Simulation summary

Calculations on orthorhombic La₃Zn₂Sn₂ (Immm) with DFT-HSE06 yield an electronic density of states near the Fermi level (within about 0.4 eV) of 0.651 states/eV per atom.
With PET-OMAD-S (machine-learned potential), we obtain for orthorhombic TiSi₃C₄ (Amm2) a lowest zone-center optical phonon frequency (negative if imaginary) of 175.1 1/cm.
With HSE12s, we obtain for rhombohedral SrIrGe₂ (R-3m) ((0001)-plane biaxial strain: +2.25%) an electronic density of states near the Fermi level (within about 0.2 eV) of 0.593 states/eV per atom, an avg. Fermi velocity v_F of 4.276 10⁵ m/s, a total energy per atom referenced to zero strain of 14.66 meV per atom and an average of the two in-plane principal stresses (tension taken as positive) of 4.615 GPa.
With PET-MAD-S 1.6 (machine-learned potential), we obtain for BaW2S6 (C2/m) (remark: without LO-TO splitting) a highest-frequency Γ mode without LO–TO splitting of 434 1/cm.
With MS2, we obtain for rhombohedral PdPbF₆ (R-3) (+2% biaxial strain parallel to (0001), zero out-of-plane strain) a calculated VBM–CBM gap of 2.27 eV.
Calculations on tetragonal Mn₃AgN (P-4m2) with DFT-PBEsol yield a magnetic moment of 0.00 μB per atom.
Calculations on AgCuSn (P-6m2) with r2SCAN-L yield an atomic volume of 18.7 Å3/atom.
With MACE-MPA-0 (machine-learned potential), we obtain for orthorhombic YNi₄Si (Cmmm) (remark: without LO-TO splitting) a highest-frequency Γ mode without LO–TO splitting of 366 1/cm.